r2SCAN on r2SCAN+rVV10 geometries gives a slab model of the orthorhombic Pca21 Hf₀.₅Zr₀.₅O₂ (101) surface (free-standing, 8 cation layers) (polar axis: c, ordering: alternate Hf and Zr planes, adsorbate loading per face: 1 NH₃ per 37 Å²) (remark: not checked against measurements; includes the effect of the field from its faces' net charge; it may have no barrier to the lower form; only metastable) a surface excess energy per unit area relative to the parent crystal and gaseous NH₃ at 0 K, averaged over both sides of 1.247 J/m2 and a relative energy (references: bulk monoclinic P21/c and free NH₃, 0 K) of 412.6 meV per cation.